Calculated properties

Q: What does RPBE//r2SCAN+rVV10 give for the reaction H* + H* → H2(g) (recombinative desorption) at two bonded surface atoms (Ga-H and N-H) on otherwise clean GaN(101̄0) surface (slab model with a 1.32 nm² lateral cell) (remark: r2SCAN+rVV10 missed its lab check on barriers)?
A: The activation energy barrier (Ea) is 2.40 eV and the Eb,rev referenced to the adsorbed products is 0.79 eV.

Task: estimate the transition-state theory on r2SCAN+rVV10 result for one H2O molecule in a-C:H (36 at.% H, C₉₆H₅₄) (remark: not checked against measurements; the glass is a bond-switching model; may hold only below about 10^3 Pa; for the intact gas, which may also react with the glass; uncertain by an order of magnitude or more; a real film may be far more permeable).
Answer: lg P at 25 °C (permeability P in mol/(m·s·Pa), dilute permeant, median over 5 cells) -32.3

Q: What does r2SCAN give for trigonal La₂O₃ (lanthanum sesquioxide) (P3̄m1, No. 164) (A-type structure, in tension along [0001], other stresses relaxed)?
A: The shortest interatomic distance d(La–O) at the highest stress for pairs that were neighbours before straining is 2.32 Å and the longest La-O distance at maximum stress among pairs that are neighbours in the undeformed lattice is 2.88 Å.

Task: estimate the r2SCAN+rVV10 result for polar orthorhombic HfO₂ (space group 29) with cation-site Sc at 6.25% and compensating O vacancies on 1.56% of the O sublattice ((111) film, in-plane biaxial strain +3%, a single quasi-random Hf₃₀Sc₂O₆₃ configuration).
Answer: ECN(Sc) 5.9, average bond length of Sc 2.138 Å, ECN(Hf) 6.5, average bond length of Hf 2.137 Å, ECN(O) 3.3 and average bond length of O 2.139 Å